DFT results

tetragonal WCo3Al2 in P4/mmm, tetragonal, +1.5% biaxial strain in the (001) plane by DFT-r2SCAN (remark: without LO-TO splitting) => highest-frequency Γ mode without LO–TO splitting 401 cm-1
tetragonal Zr4Cd in I4/mmm, tetragonal by MACE-MPA-0 (machine-learned potential) (remark: without LO-TO splitting) => highest-frequency Γ mode without LO–TO splitting 154 cm-1